Compound & Space group & System & Method & Remark & Result \\
\hline
aqueous Si(SiH$_{3}$)$_{3}$-H + HF$_{2}$⁻ reaction (Si-H cleavage, Si cluster model) & - & 6 additional explicit waters, etchant concentration 1 mol/L, direct mechanism with no adduct formation, alternative to the lowest-energy path located & PBE0-D3(BJ)/SMD//B3LYP-D4 & this method missed its lab check & activation free energy at 25 °C (largest rise from the reactants or any earlier minimum) 104.3 kJ/mol \\
gas-phase dissociation Sc(NH2)(NEtMe)2⁺ (rearranged) → Sc(NEtMe)2 + NH2⁺ & - & - & ωB97M-V//ωB97X-D3(BJ) & not checked against measurements & dissociation energy D_0 8.63 eV \\
one adsorbed C atom on the bare (110) surface of RuAl & - & - & rev-vdW-DF2 & the same calculation in r2SCAN+rVV10 missed its lab check on barriers & lowest hopping diffusion barrier 1.650 eV \\
α-cristobalite SiO2(101) with 4.9 single silanols per nm² & - & band of the torsion of OH bonded to Si (one mode per cell) at the reacting site before the step O-MoCl4* + N2H4 → O-MoCl3(NHNH2)* + HCl (earlier: MoCl5 binds at O-H and loses Cl as HCl), 1.6 nm² cell & r2SCAN+rVV10 & not checked against measurements & surface-normal component of the infrared intensity per cell 5.5 km/mol \\
adsorbed CHCHNH on Co/Si-terminated CoSi$_{2}$(110) & - & - & optB88-vdW//rev-vdW-DF2 & the same calculation in rev-vdW-DF2 missed its lab check & energy of formation from CH$_{4}$(g), NH$_{3}$(g) and H$_{2}$(g) 1.38 eV \\
amorphous Ga-Zn oxide (Ga:Zn = 2:1) & - & 13 O atoms (those within 4 Å of the defect) at an O vacancy holding one H (charge +1; as H on metal; the missing O was bonded to 3 Ga; nearest metals Ga at 1.7 Å, Ga at 2.1 Å, Ga at 3.0 Å, Ga at 3.0 Å and Zn at 3.1 Å) & r2SCAN meta-GGA & not checked against measurements; a learned potential made the glass; without the cell's charged background, about 0.2 eV higher per unit of positive charge & mean O 1s ΔBE (initial state, same atoms, defective minus defect-free) -0.01 eV \\
iridium oxide (IrO$_{2}$) & P4$_{2}$/mnm & dissolved Mo, Δμ$_{i}$ ≤ 0 and vacancy E$_{f}$ ≥ 0 as the only bounds on the rich limits, no limits from other compounds & RPBE on r2SCAN geometries & not checked against measurements & equilibrium activation energy for diffusion by the interstitial mechanism, relative to its most stable site (Ir-rich limit) 6.02 eV; equilibrium activation energy for diffusion by the interstitial mechanism, relative to its most stable site (O-rich limit) 7.85 eV \\
nickel monosilicide (NiSi) & Pnma & Ir at the Si position, Δμ$_{i}$ ≤ 0 and vacancy E$_{f}$ ≥ 0 as the only bounds on the rich limits, no limits from other compounds & PBEsol on r2SCAN geometries & not checked against measurements & dissolution energy of Ir from bulk Ir (Ni-rich) 1.15 eV; dissolution energy of Ir from bulk Ir (Si-rich) 2.33 eV \\
a-In-Ga-Zn-O (In:Ga:Zn = 1:4:1) containing an O_i defect & - & site that relaxes to a peroxide ion in charge state 0, with one O bonded to Ga at 1.94 Å and In at 2.22 Å and the second O to two Ga at 1.93 and 2.27 Å, E$_{F}$ = E$_{CBM}$, μ referenced to ½O$_{2}$ & r2SCAN meta-GGA & a learned potential made the glass; not checked against measurements, and a related check on crystals missed; one site in one model & E$_{form}$, charge state 0 1.00 eV; E$_{form}$, charge state -2 -1.82 eV \\
HfZrO4 & Pc & Sc on Hf's site next to a vacancy of O, polar orthorhombic phase, Hf and Zr in alternate (001) planes, charge -1, on the O site with 2 Hf at 2.13 to 2.25 Å and 2 Zr at 2.13 to 2.26 Å, atom: O with 1 Hf at 2.01 Å, 1 Zr at 2.12 Å and 1 Sc at 2.14 Å, 2.1 Å from the defect & HSE06 ΔSCF on r2SCAN geometries & such values missed their lab check & O 1s BE shift referenced to the same crystallographic site in the pristine host -0.38 eV; O 1s core-level binding energy shift relative to the average over O sites in the perfect crystal -0.62 eV \\
shorted MIM capacitor with a wurtzite ZnO(0001) dielectric and Ag(111) electrodes & - & 8 cation monolayers numbered in the direction of the polarization, single-domain state, abrupt contacts to face-centred cubic Ag strained onto the film & r2SCAN+rVV10 & not checked against measurements & layer-resolved density of states at E$_{F}$ for cation layer 1 0.0080 per eV per cation; layer-resolved density of states at E$_{F}$ for cation layer 2 0.00067 per eV per cation; layer-resolved density of states at E$_{F}$ for cation layer 3 4.3e-05 per eV per cation; layer-resolved density of states at E$_{F}$ for cation layer 4 7.5e-06 per eV per cation; layer-resolved density of states at E$_{F}$ for cation layer 5 3.1e-05 per eV per cation; layer-resolved density of states at E$_{F}$ for cation layer 6 0.00033 per eV per cation \\
aqueous-phase reaction of HF$_{2}$⁻ with SiH$_{2}$(SiH$_{3}$)-SiH$_{3}$ (Si cluster model) that breaks the Si-Si bond & - & no further explicit waters, etchant at 1 mol/L, an alternative to the lowest path found, direct path with no adduct & ωB97M-V/C-PCM//B3LYP-D4 & this method missed its lab check; with so few waters the barrier may be far off & activation free energy at 25 °C (largest rise from the reactants or any earlier minimum) 75.1 kJ/mol \\